Calculated properties

compound & case & functional & remark & rising-edge energy at 0.25 Mb in the O K-edge absorption spectrum [eV] & O K-edge XAS centroid (528–548 eV) [eV] & E$_{peak}$ (O K-edge XAS, peak 1 of 2) [eV] & O K-edge absorption peak energy (2nd of 2 peaks) [eV] \\
\hline
a-InGaZnO$_{4}$ cooled at a rate of 270 × 10¹² K/s & O atom (neighbours Ga at 1.88 Å (which has 4 O), In at 2.18 Å (6 O), In at 2.26 Å (5 O), In at 2.29 Å (5 O); 2.72 Å from the defect) at an O vacancy (charge 0; the missing O was bonded to 2 In and 2 Zn; nearest metals Zn at 1.5 Å, Zn at 1.9 Å, In at 1.9 Å, In at 2.4 Å and Ga at 3.5 Å), 1 eV smearing, energy calibration from the experimental ZnO peak position & r²SCAN with a full core hole & such values missed their lab check; a learned potential made the glass & 532.04 & 538.17 & 533.5 & 537.5 \\